rock salt SnTe in Fm-3m, no. 225, Hf_Sn center, sublattice concentration 1/16
functional: r²SCAN
substitution energy E_sub: 0.39 eV

tetragonal O4TiV in I-4m2, no. 119
functional: PBEsol+DMFT
largest lasting magnetic moment of any d shell in the paramagnetic regime: 0.915 μ_B
largest equal-time local magnetic moment of any d shell: 1.545 μ_B

tetragonal Ag4Si in P-42_1c, no. 114, (001) surface, 8.6 Å thick layer
functional: v2-sregTM
work function: 4.23 eV

monoclinic CaIn2SnTe4 in P2/m, no. 10, Cd_In center (site 2 of 2), sublattice concentration 1/8
functional: rev-vdW-DF2
density of states N(E) averaged over approximately EF ± 0.4 eV: 0.400 states/eV per atom

tetragonal Al3Ni2Ta in P4/mmm, no. 123
functional: WC
remark: doubtful: it includes the strain energy of another functional's geometry
ΔEf: -0.54 eV atom⁻¹

Pt3Ni5 in P4/mmm, (110) surface, 9.4 Å film
functional: r²SCAN
calculated band gap: 0.00 eV

monoclinic Fe3MnNi4 in P2/m, no. 10, neutral Mn_Ni center (next to 8 Fe and 4 Ni), 32 atoms per supercell
functional: r²SCAN
density of states N(E) averaged over approximately EF ± 0.4 eV: 0.622 states/eV per atom
DOS spin polarization near EF: -53.69 %
total magnetic moment per cell: 63.62 μ_B
max. atomic spin moment ms: 3.636 μ_B

Cr3Si4 in I4/mmm, (110) surface, 4.3 Å film
functional: r2SCAN+rVV10
density of states N(E) averaged over approximately EF ± 0.2 eV: 0.433 states/eV per atom
DOS spin polarization near EF: -12.75 %
max. atomic spin moment ms: 1.805 μ_B

CaVB4 in P6/mmm, (11-20) surface, 9.1 Å film
functional: HSE06
work function: 3.32 eV

hexagonal AlCuGaTi6 in P-6, no. 174
functional: PET-MAD-S 1.6 (machine-learned potential)
average volume per atom: 16.3 Å^3/atom

Ag2Cu7 in R-3, (11-20) surface, 6.8 Å film
functional: GGA-PBEsol
specific surface energy: 1.54 J m-2

monoclinic MoSe3Te5W3 in Cm, no. 8, neutral Va_Te center (site 2 of 5), 24-atom host supercell, chemical potentials taken from the elemental phases
functional: optB88-vdW
remark: doubtful: it includes the strain energy of another functional's geometry
formation energy E_f: 2.15 eV

orthorhombic Ba2Cu3O5 in Cmmm, no. 65, (100) surface, 5.9 Å thick layer
functional: LDA
density of states N(E) averaged over approximately EF ± 0.2 eV: 0.368 states/eV per atom

In2GaP2As in Cm, (010) surface, 6.1 Å film
functional: LDA
remark: doubtful: it includes the strain energy of another functional's geometry
specific surface energy: 0.84 J m-2

tetragonal PSb2Y3 in I4/mmm, no. 139
functional: r²SCAN
a-axis length: 4.282 angstrom
lattice parameter c: 18.07 angstrom
theoretical density: 5.425 g/cc
mean NN distance: 2.929 angstrom
shortest interatomic distance: 2.825 angstrom

ScZrRuFe in F-43m, (110) surface, 8.9 Å film
functional: GGA-PBEsol
work function: 4.20 eV